Calculated properties

We ran r²SCAN on Au substituting for Ag (next to 2 Ag and 11 Co) in Co5NiAg2 (Cm) (1 in 6) (remark: doubtful: it includes the strain energy of another functional's geometry) and found that its ΔE_sub is -0.53 eV.